Mo(CO)6/CoSi2(111), clean surface, Si-Co-Si trilayer termination, 0.91 intact molecules per nm² by r2SCAN+rVV10 (remark: at best metastable, as a reacted form is lower in r2SCAN+rVV10) => shortest bond from adsorbate Mo to surface Si 2.96 Å, shortest bond from adsorbate O to surface Si 1.80 Å, shortest bond from adsorbate C to surface Co 1.77 Å, largest change in Mo-C bond length on adsorption 0.169 Å, largest change in C-O bond length on adsorption 0.143 Å
a free-standing (100) film of 5 cation layers cut from tetragonal (P42/nmc) HfO2, indexed on a 3.6 × 3.6 × 5.2 Å cell, bare by r2SCAN+rVV10 (remark: not checked against measurements; the k-mesh can miss a band edge) => electron affinity (from the bulk band edge, mean of both faces) 1.02 eV
aniline adsorbed on bare β-Si3N4(0001), 0.67 intact molecules per nm² by RPA+rSE@PBEsol//r2SCAN+rVV10 (remark: not checked against measurements; the surface is metastable, as it has a lower form) => adsorption energy (negative if bound) -4.17 eV
amorphous SiO2 with 4.1 OH/nm², Mo(CO)6 adsorbed on a full inhibitor layer of CF3COOH (bound by CF3COOH + OH* → C2O2F3* + H2O; 3.4 per nm²), cell footprint 1.45 nm² by r2SCAN+rVV10 (remark: not checked against measurements; one patch of a glass that a learned potential made; the slab has a lower form) => molecular adsorption energy (negative if bound) -0.62 eV
aqueous conversion of [WO(C6H4O2)(C6H5O2)(OH)] (distorted octahedral, singlet, ligand bound by 3 phenolic O and 1 phenolic OH, protonated at coordinated phenolic O) to [WO(C6H4O2)(C6H5O2)(OH)(H2O)] (octahedral, singlet, ligand bound by 3 phenolic O, protonated at phenolic O), balanced by liquid water; ligand, in any protonation state: catecholate by PBE0-D3(BJ)/SMD//B3LYP-D4 with no outer waters (remark: not checked against measurements) => standard Gibbs energy change at 25 °C 11.3 kJ/mol
ZnInGaO4 [R3m], Ta on In's site, ordered model, charge +2, no free-carrier scattering, averaged over directions by r2SCAN + T-matrix and Boltzmann transport (remark: this method missed its lab check on dopants that give free carriers; the defect's scattering is probably a little low; the real, disordered material conducts heat much less well) => lattice thermal conductivity at 300 K (1e17 defects/cm³) 24.8 W/(m K), lattice thermal conductivity at 300 K (1e18 defects/cm³) 24.7 W/(m K), lattice thermal conductivity at 300 K (1e19 defects/cm³) 24.0 W/(m K), lattice thermal conductivity at 300 K (1e20 defects/cm³) 20.1 W/(m K), lattice thermal conductivity at 300 K (1e21 defects/cm³) 12.3 W/(m K)
amorphous In-Ga-Zn oxide (In:Ga:Zn = 5:1:6), Zn atom (bonded to 4 O at 1.87 to 2.03 Å), defect-free, quenched sample 3 by r2SCAN with semicore states (remark: such values missed their lab check; a learned potential made the glass) => quadrupole coupling C_Q of ⁶⁷Zn -20.7 MHz
S on the W sublattice in 2D Janus WSSe (2H, free-standing monolayer) by HSE06 (remark: an unsure charge correction; such values missed their lab check) => transition level above valence band (-1/-2) 2.59 eV, transition level below conduction band (-1/-2) -0.35 eV, transition level relative to the vacuum level (-1/-2) -3.22 eV